Computed values

a-SiBON (35.4 at.% Si, 6.2 at.% B, 14.6 at.% O and 43.7 at.% N) was studied in r2SCAN+rVV10 (remark: a learned potential made the glass), where its mass density equals 2.834 g/cm³, its elastic modulus (E) equals 208.380 GPa, its average cation coordination number equals 3.838, its bond length (mean) equals 1.687 Å and its formation energy equals -1.447 eV per atom.
Within r²SCAN, amorphous Si40Al33Hf27 oxide (remark: a learned potential made the glass) is found to have a static k value of 7.720.
Within r2SCAN+rVV10, a-Te-Si (34 at.% Si, balance Te) (remark: a learned potential made the glass) is found to have a constant-volume specific heat (harmonic approximation, 500 K) of 0.258 kJ/(kg K) and a constant-volume specific heat (harmonic approximation, 600 K) of 0.260 kJ/(kg K).
Within r²SCAN, W-Ti amorphous alloy (22 at.% Ti, balance W) (remark: a learned potential made the glass; some cells are partly ordered) is found to have a Kubo-Greenwood resistivity at 300 K of 147 uOhm cm.
Within r²SCAN, a zirconium substitutional on silicon in a-Si2N2O (site-averaged, EF at the VBM, referenced to ω-Zr and elemental Si) (remark: the same calculation in HSE06 failed its lab check in oxides; a learned potential made the glass) is found to have a defect formation energy (q = +1) of 0.15 eV, a defect formation energy (q = 0) of 0.13 eV and a defect formation energy (q = -1) of 3.10 eV.
Within r2SCAN+rVV10, a-Te-Sb-Ge (23 at.% Sb and 21 at.% Ge, balance Te) (remark: a learned potential made the glass; its conductivities tend to be high) is found to have a minimum thermal conductivity at 300 K (Cahill-Pohl model) of 0.26 W m⁻¹ K⁻¹, a Cahill-Pohl lower limit to the thermal conductivity at high T of 0.26 W m⁻¹ K⁻¹, a longitudinal speed of sound of 2.35 km s⁻¹ and a vT of 1.26 km s⁻¹.
Within HSE06, holes trapped by the film itself in amorphous ZrSiO4 (mean over sites) (remark: this method missed its lab check; a learned potential made the glass) is found to have a vertical transition level (+1 → 0) relative to the valence band maximum of 2.72 eV and a vertical trap depth below the conduction band edge for q = +1 → 0 of 2.84 eV.
Within r2SCAN+rVV10, amorphous zinc tin aluminum oxide (Sn/(Zn+Sn+Al) = 0.25, Al/(Zn+Sn+Al) = 0.07) (remark: a learned potential made the glass) is found to have a constant-volume specific heat (harmonic approximation, 100 K) of 0.206 kJ/(kg K), a constant-volume specific heat (harmonic approximation, 150 K) of 0.299 kJ/(kg K), a constant-volume specific heat (harmonic approximation, 200 K) of 0.370 kJ/(kg K), a constant-volume specific heat (harmonic approximation, 250 K) of 0.422 kJ/(kg K), a constant-volume specific heat (harmonic approximation, 300 K) of 0.460 kJ/(kg K) and a constant-volume specific heat (harmonic approximation, 400 K) of 0.507 kJ/(kg K).